DFT results

compound & space group & case & theory & remark & result \\
\hline
orthorhombic Hf0.5Zr0.5O2 film between (001)-oriented tungsten electrodes, with 6.0 extra oxygen atoms per square nanometer & - & O atom (bonded to 2 Zr at 2.06 to 2.49 Å and 2 Hf at 2.16 to 2.23 Å; 2.3 Å from the defect's centre; 4.3 Å into the orthorhombic Hf0.5Zr0.5O2 from the electrode's outer plane that the polarization points towards) at an O vacancy (2.1 Å into the orthorhombic Hf0.5Zr0.5O2 from the electrode's outer plane that the polarization points towards) in a stack & PBEsol ΔSCF on r²SCAN geometries & atoms' shifts narrowly missed their lab check; one small model of the interface; the stack has a lower, rebuilt form; the shift's zero is unsure by a few tenths of an eV & O 1s core-level binding energy shift, referenced to the mean line 3 to 5.5 Å from the metal in orthorhombic Hf0.5Zr0.5O2 without the defect 0.46 eV; initial-state part of the O 1s shift (relative to the mean line 3 to 5.5 Å from the metal in the orthorhombic Hf0.5Zr0.5O2 without the defect) 0.54 eV; final-state (screening) part of the O 1s shift (relative to the mean line 3 to 5.5 Å from the metal in the orthorhombic Hf0.5Zr0.5O2 without the defect) -0.08 eV \\
monoclinic HfO2 & - & Nb-N pair (Nb_Hf–N_i), charge 0, on the O site with 3 Hf at 2.04 to 2.14 Å, atom: O with 1 N at 1.47 Å, 1 Nb at 2.01 Å and 2 Hf at 2.18 to 2.68 Å, part of the defect & PBEsol ΔSCF on r²SCAN geometries & such values missed their lab check & ΔEB(O 1s) relative to the perfect-crystal O site average 1.48 eV \\
amorphous Ga-Zn-O with Ga:Zn = 5:1 & - & O atom (neighbours Ga at 1.84 Å (which has 4 O), Ga at 1.95 Å (4 O), Ga at 2.09 Å (4 O); 1.99 Å from the defect) at an O vacancy (charge +2; the missing O was bonded to 3 Ga; nearest metals Ga at 1.7 Å, Ga at 2.4 Å, Ga at 2.7 Å, Ga at 2.9 Å and Ga at 3.2 Å) & LAK ΔSCF on r²SCAN geometries & not checked against measurements; a learned potential made the glass; without the cell's charged background, about 0.2 eV higher per unit of positive charge & O 1s core-level binding energy shift relative to the O average in the defect-free film 0.56 eV \\
SiO2 on Si(001) & - & O atom (bonded to 2 Si at 1.58 to 1.68 Å with an angle of 159°; 2.6 Å from the defect's centre; 0.6 Å into the amorphous SiO2 from the interface) at a regular Si-Si bond with added F (charge +1; 0.2 Å into the amorphous SiO2 from the interface) in a stack & r²SCAN ΔSCF on HSE06 geometries & atoms' shifts narrowly missed their lab check; one small model of the interface & O 1s core-level shift relative to the same atom in the defect-free structure 1.35 eV \\
hexagonal La2O3 & No. 164 & Zr-H pair (Zr_La–H_i), charge 0, on the O site with 4 La at 2.37 to 2.45 Å, atom: O with 4 La at 2.31 to 2.58 Å and 3 O at 2.85 to 2.88 Å, part of the defect & HSE06 ΔSCF on r²SCAN geometries & such values missed their lab check & ΔEB(O 1s) relative to the perfect-crystal O site average -0.17 eV \\
W(110)-electrode/monoclinic HfO2(010)/W(110)-electrode structure & - & O atom (bonded to 4 Hf at 2.12 to 2.29 Å; 4.0 Å from the defect's centre; 4.1 Å into the monoclinic HfO2(010) from the electrode's outer plane) at N on O's site (1.5 Å outside the electrode's outer plane) in a stack & r²SCAN ΔSCF & atoms' shifts narrowly missed their lab check; one small model of the interface; atoms move off their sites & O 1s core-level shift relative to the same atom in the defect-free structure -0.09 eV \\
a-In–Ga–Zn–O with cation ratio In:Ga:Zn = 2:3:1 & - & O atom (neighbours In at 2.08 Å (which has 5 O), In at 2.08 Å (6 O), Zn at 2.15 Å (5 O), In at 2.50 Å (5 O); 3.76 Å from the defect) at an O vacancy (charge 0; the missing O was bonded to 3 In and 1 Ga; nearest metals In at 1.7 Å, In at 2.3 Å, Ga at 2.5 Å, Ga at 2.8 Å and In at 2.8 Å) & LAK ΔSCF on r²SCAN geometries & not checked against measurements; a learned potential made the glass & O 1s core-level binding energy shift relative to the O average in the defect-free film -0.95 eV \\
monoclinic ZrO2 & P21/c & Hf on Zr's site next to N on O's site, charge -1, on the O site with 4 Zr at 2.15 to 2.27 Å, atom: O with 2 Zr at 2.05 to 2.14 Å and 1 Hf at 2.11 Å, 2.1 Å from the defect & HSE06 ΔSCF on r²SCAN geometries & such values missed their lab check & O 1s BE shift referenced to the same crystallographic site in the pristine host -0.31 eV; ΔEB(O 1s) relative to the perfect-crystal O site average -0.56 eV \\
clean p(2×2)-reconstructed Si0.5Ge0.5(100) surface with asymmetric dimers & - & O atom (in C4H10AlO; bonded to C and Al, and to Si of the surface) of reacted AlMe2(OiPr) (split into C4H10AlO (on Ge and Si) and CH3 (on Si)), at a coverage of 0.82/nm² & HSE06 ΔSCF on r²SCAN+rVV10 geometries & not checked against measurements; one random arrangement of the alloy; other products may be lower & BE(O 1s) − BE(O 1s of O bonded to C and Al in AlMe2(OiPr) gas) 1.25 eV \\
fluorinated (111) surface of cubic bixbyite Y2O3 with 3.1 bridging F atoms per nm² & - & O atom (in CHO2; bonded to C, and to 2 Y of the surface) of reacted HCOOH (split into CHO2 (on Y) and H (on O)), at a coverage of 0.52/nm² & HSE06 ΔSCF on r²SCAN+rVV10 geometries & not checked against measurements; other products may be lower & O 1s core-electron binding energy shift (ΔCEBE) relative to O bound to C in an isolated HCOOH molecule -2.01 eV \\
SiO2-on-GaN heterostructure with (1-100) substrate orientation & - & O atom (bonded to 1 Si at 1.60 Å and 1 Ga at 1.83 Å with an angle of 124°; 3.6 Å from the defect's centre; 0.7 Å into the amorphous SiO2 from the interface) at an N vacancy with added 2 H (charge +1; 0.3 Å into the amorphous SiO2 from the interface) in a stack & PBEsol ΔSCF on HSE06 geometries & atoms' shifts narrowly missed their lab check; one small model of the interface; atoms move off their sites; a lower structure may be missing & O 1s core-level shift with respect to the mean binding energy in the interior of a-SiO2 without the defect -0.87 eV; initial-state contribution to the O 1s core-level shift relative to the mean line position inside defect-free amorphous SiO2 0.26 eV; final-state shift ΔEFS(O 1s) vs. the mean line inside a-SiO2 without the defect -1.13 eV \\
amorphous In-Ga-Zn oxide (In:Ga:Zn = 1:2:1) & - & O atom (neighbours Ga at 1.82 Å (which has 4 O), Ga at 1.86 Å (4 O), In at 2.18 Å (5 O)), defect-free, quenched sample 5 & r²SCAN ΔSCF & not checked against measurements; a learned potential made the glass & O 1s core-level binding energy shift relative to the O average in the defect-free film 0.47 eV \\
corundum (Al2O3) & - & Ga-Cu pair (Ga_Al–Cu_i), charge +1, atom: O with 3 Al at 1.85 to 1.98 Å and 1 Ga at 1.87 Å, 1.9 Å from the defect & PBEsol ΔSCF on r²SCAN geometries & such values missed their lab check & EB(O 1s) − EB(O 1s, perfect crystal) 0.49 eV \\
a-In–Ga–Zn–O with cation ratio In:Ga:Zn = 2:1:3 & - & O atom (neighbours Ga at 1.78 Å (which has 4 O), Zn at 1.88 Å (4 O), Zn at 1.97 Å (4 O)), pristine structure from quench run 7 & HSE06 ΔSCF on r²SCAN geometries & not checked against measurements; a learned potential made the glass & O 1s core-level binding energy shift relative to the O average in the defect-free film -0.25 eV \\
amorphous In-Ga-O with In:Ga = 1:5 & - & O atom (neighbours Ga at 1.84 Å (which has 5 O), Ga at 1.96 Å (5 O), Ga at 1.98 Å (5 O), Ga at 2.21 Å (5 O)), pristine structure from quench run 8 & LAK ΔSCF on r²SCAN geometries & not checked against measurements; a learned potential made the glass & O 1s core-level binding energy shift relative to the O average in the defect-free film -0.07 eV \\
Ga2O3 with an amorphous structure & - & O atom (neighbours Ga at 1.89 Å (which has 4 O), Ga at 1.92 Å (4 O), Ga at 1.93 Å (5 O); 2.17 Å from the defect) at an O vacancy holding one H (charge +1; as H on metal; the missing O was bonded to 3 Ga; nearest metals Ga at 1.9 Å, Ga at 2.0 Å, Ga at 2.4 Å, Ga at 2.8 Å and Ga at 3.6 Å) & HSE06 ΔSCF on r²SCAN geometries & not checked against measurements; a learned potential made the glass; without the cell's charged background, about 0.2 eV higher per unit of positive charge & O 1s core-level binding energy shift relative to the O average in the defect-free film 0.35 eV \\